Calculated properties

Crystal & Symmetry & Theory & Volume [Å³/atom] \\
\hline
Ca5Pd6Si6 & Im-3m & r2SCAN & 19.2 \\
LaMgZn2Ga2 & P-3m1 & r2SCAN & 19.9 \\